Computed values

DFT (r2SCAN) predicts that a Zn atom (bonded to 4 O; 3.37 Å from the defect) at an O vacancy (charge 0; the missing O was bonded to 1 In, 1 Ga and 1 Zn; nearest metals Ga at 1.5 Å, In at 1.9 Å, Zn at 3.0 Å, Zn at 3.4 Å and Zn at 3.7 Å) in amorphous InGaZnO4 with a low mass density of 5.24 g cm⁻³ (remark: such values missed their lab check; a learned potential made the glass) has a ⁶⁷Zn quadrupole coupling constant (C_Q) of -15.4 MHz and an asymmetry parameter of the nuclear quadrupole interaction of 0.72.